First-principles data

Calculations on the (110) surface plane of MgTiZn2 [Fm-3m, no. 225] (6.7 Å film) with DFT (PBEsol) yield a surface formation energy of 1.4 J m⁻².
Calculations on substitutional magnesium on the zinc site (next to 4 Sc, 3 Zn and 4 Zr) in Sc2Zr3Zn2 [R3m, no. 160] (1 in 8) with DFT (PBEsol) (remark: doubtful: the average over energy may be far from the value at the Fermi level itself, and can even change the other way) yield a mean density of states in a window of roughly ±0.4 eV centred on EF of 0.787 states/eV per atom.
Calculations on AgCl4 [C2/m, no. 12] with DFT-LDA yield a mean density of states in a window of roughly ±0.4 eV centred on EF of 0.422 states/eV per atom.
Calculations on a neutral vacancy on the tantalum sublattice (6-fold site) in Ba2Ta5O9 [P4/mmm, no. 123] (32-atom cell, from the pure elements) with r2SCAN-L (remark: doubtful: it includes the strain energy of another functional's geometry) yield an E_form of 4.5 eV.
Calculations on the (10-10) surface plane of Ti6CoSe2 [P-62m, no. 189] (17.8 Å film) with SevenNet-l3i5 (machine-learned potential) yield a surface formation energy of 0.8 J m⁻².
Calculations on substitutional aluminum on the gallium site in RhPtGa4 [P4/mmm, no. 123] (1 in 16) with r2SCAN meta-GGA yield a mean density of states in a window of roughly ±0.4 eV centred on EF of 0.424 states/eV per atom.
With HSE06 hybrid DFT, we obtain for the (100) surface plane of EuRh2Ge2 [I4/mmm, no. 139] (8.2 Å film) (remark: doubtful: it includes the strain energy of another functional's geometry) a surface formation energy of 1.4 J m⁻².
With r2SCAN meta-GGA, we obtain for a neutral indium-on-arsenic antisite defect in In4GaNAs4 [I-4, no. 82] (30-atom cell, from the pure elements) an E_form of 2.5 eV.